| Formula | Case | Functional | Remark | Result |
|---|---|---|---|---|
| InAlP₂ (space group P-4m2) in which Zn replaces 3.12% of the Al atoms (3.4×10²⁰ cm⁻³) | ordered alloy phase, periodic dopants in the neutral charge state, undoped r2SCAN lattice vectors, spin-orbit effects omitted | r²SCAN | not checked against measurements | valence band maximum relative to the Fermi level 0.142 eV; Fermi level position below the conduction band minimum 2.038 eV |
| O vacancy in the interfacial region of orthorhombic HfO₂(100) on amorphous SiO₂ | at a depth of 3.0 Å inside the orthorhombic HfO₂, measured from interface 1, with 4 Hf nearest neighbours | HSE | one site in one model; this method missed its lab check | Fermi-contact term A_iso for Hf-177, atom of highest spin density, q = +1 130.3 MHz |